DFT-PBEsol gives orthorhombic Ag9Au17Bi [Imm2, no. 44] a net moment of 0.00 μB per atom.